{"compound": "Ga7AlP8", "space_group": "F-43m, cubic", "method": "an optimally tuned hybrid with spin-orbit coupling", "calculated energy gap [eV]": 2.38}
{"compound": "Dy6Ni2Sn", "space_group": "Immm, orthorhombic", "method": "r2SCAN+rVV10", "shear modulus G [GPa]": 26, "Young's modulus E [GPa]": 68}